First-principles data

monoclinic BaIrO₃ in C2/m, #12, neutral O-site vacancy (V(O)), O-rich regime by r²SCAN => ΔE_f 2.79 eV